formula	space group	case	method	remark	result
HfO₂(1̄11) (monoclinic, fluorinated, 18.3 F/nm²)	-	one impact of a neutral 25 eV Ar atom, incident along the normal, on a line that passes 1.88 Å from F 1.8 Å above the top and 1.18 Å from F 1.2 Å above the top, slab at 0 K, depths below the host's highest atom, negative above it	r2SCAN molecular dynamics	the total energy wasn't well conserved; one trajectory, not a mean	slab kinetic energy at 37.9 fs 11.07 eV; slab kinetic energy at 71.5 fs 10.04 eV; slab kinetic energy at 130.7 fs 7.88 eV; slab kinetic energy at 157.1 fs 8.39 eV; slab kinetic energy at 184.1 fs 7.90 eV; slab kinetic energy at 237.9 fs 9.03 eV
monoclinic ZrO₂	-	complex formed by Cl incorporated on the O sublattice and Mg incorporated on the Zr sublattice, in its lowest form at each charge	DFT-HSE06	the supercell may bias an open shell's anisotropy; unreliable, as a carrier is only weakly bound; not checked against measurements	P_min (q = -2, E_F at VBM), lowest principal value of the elastic dipole tensor P_ij (P > 0 for expansion) 3.0 eV; intermediate principal component of the defect elastic dipole in charge state -2, Fermi energy at the valence-band maximum, positive for a defect that expands the host 13.4 eV; most positive principal value of the elastic dipole tensor for charge state -2, Fermi level pinned at the VBM (positive for an expansive defect) 18.0 eV
anatase TiO₂	I4₁/amd	complex formed by F incorporated on the O sublattice and Y incorporated on the Ti sublattice, charge +1, spin 1/2, about C2v symmetry, nucleus: Y with 5 O at 2.14 to 2.33 Å and 1 F at 2.22 Å, part of the defect, 2.33 Å from the atom with the most spin	DD-PBE0 on HSE06 geometries	a lower, rearranged state exists	spin density integrated over the atom's Voronoi cell -0.002 electrons
TiSi (titanium silicide)	Pnma	Fe diffusion via vacancies, on Ti's site, paired with a vacancy of Ti, axes b < c < a	DFT-r2SCAN	not checked against measurements; activation energies built on it missed their lab check	E_m along [010] 3.15 eV; upper-bound activation energy for migration in three dimensions 3.65 eV; E_saddle,max (solute hops) − E_min (solute–vacancy pair) 2.44 eV
amorphous indium-zinc oxide (1:3 In:Zn)	-	11 non-hydroxyl O atoms (those within 4 Å of the defect) at interstitial H (charge -1; as a hydroxyl; nearest metals Zn at 2.4 Å, Zn at 2.9 Å, In at 2.9 Å, Zn at 2.9 Å and In at 3.0 Å)	DFT-r2SCAN	not checked against measurements; a learned potential made the glass; it may ionize in a larger cell; metals trap two of the electrons, and in HSE06 such forms are almost never as stable as charge +1; includes a lasting rearrangement of the glass; without the cell's charged background, about 0.2 eV higher per unit of positive charge	mean initial-state ΔE_B(O 1s) relative to the same atoms with no defect -0.02 eV
C	Fd3̄m	complex formed by a substitutional B atom and a substitutional Si atom, charge 0, spin 1/2, about C3v symmetry, nucleus: C with 3 C at 1.53 to 1.55 Å and 1 B at 1.54 Å, 1.54 Å from the atom with the most spin, mean of 3 alike	DD-PBE0 on HSE06 geometries	-	¹³C Fermi contact term a 0.66 MHz; ¹³C anisotropic hyperfine parameter b (A∥ = a + 2b) 5.38 MHz; spin density integrated over the atom's Voronoi cell 0.036 electrons
bare Ru(0001)	-	band of the antisymmetric deformation of CH3 bonded to N (mixed with the umbrella of CH3 bonded to N; the lower in wavenumber of 2 such; 4 modes per cell) at the reacting site after the step Ta(NMe2)5 → Ta(NMe2)4* + NMe2*, 1.0 nm² cell	DFT-PBEsol	not checked against measurements; another conformer than in r2SCAN+rVV10; the product may have lower forms	out-of-plane IR intensity per cell 0.4 km/mol
ZnO (zinc oxide)	-	Tc incorporated on the Zn sublattice, in its lowest form at each charge	DD-r2SCAN	the spin is unsure; not checked against measurements	(+3/+2) triple donor level above the valence band 1.62 eV; pressure coefficient of ε(+3/+2) − E_V -38 meV/GPa; pressure coefficient of the depth of the (+3/+2) charge transition level below the conduction band edge 53 meV/GPa
unsupported (1̄11) nanosheet comprising 6 cationic layers of m-HfO₂ (P21/c)	-	bare, doped with 1 Y for Hf and 1 interstitial H per 44 Å² cell, dopants in the outermost cation layer	r2SCAN+rVV10	not checked against measurements	average change in bond vectors upon doping, cation layer 1 counted from the surface near the dopants 0.21 Å; average change in bond vectors upon doping, cation layer 2 counted from the surface near the dopants 0.05 Å; average change in bond vectors upon doping, cation layer 3 counted from the surface near the dopants 0.01 Å; average change in bond vectors upon doping, cation layer 4 counted from the surface near the dopants 0.00 Å; average change in bond vectors upon doping, cation layer 5 counted from the surface near the dopants 0.00 Å; average change in bond vectors upon doping, cation layer 6 counted from the surface near the dopants 0.00 Å
amorphous gallium-zinc oxide (1:2 Ga:Zn)	-	Ga atom (neighbours O at 1.87, 1.89, 1.95 and 2.12 Å; H at 1.73 Å; nearest metal Zn at 2.69 Å; 1.73 Å from the defect) at an O vacancy holding one H (charge +1; as H on metal; the missing O was bonded to 2 Ga and 1 Zn; nearest metals Zn at 1.9 Å, Ga at 2.0 Å, Ga at 2.4 Å, Zn at 3.2 Å and Ga at 3.3 Å)	HSE06 ΔSCF on r2SCAN geometries	not checked against measurements; a learned potential made the glass; without the cell's charged background, about 0.2 eV higher per unit of positive charge	Ga 2p XPS binding energy shift vs. the mean over Ga atoms in the defect-free film 0.47 eV
V₂AlC (vanadium aluminum carbide)	P6₃/mmc	B bound to the Al vacancy, B next to 6 V and 6 Al	PBEsol on rescaled r2SCAN geometries	not checked against measurements	binding energy of interstitial boron to the vacancy excluding ZPE (positive for attraction) 2.70 eV; zero-point-corrected vacancy binding energy E_bind of interstitial B (ZPE from r2SCAN, positive when binding is favorable) 2.76 eV
aqueous [Sr(C5H7O2)(OH)(H2O)5]	-	distorted dodecahedral, singlet, ligand bound by 2 carbonyl O; ligand, in any protonation state: acetylacetonate	ωB97M-V/SMD//B3LYP-D4 with no outer waters	-	energy of the highest occupied molecular orbital -8.415 eV; LUMO energy (may be a diffuse state) 0.437 eV; solvation energy ΔE_solv in implicit solvent -176.7 kJ/mol; molecular electric dipole moment 12.33 D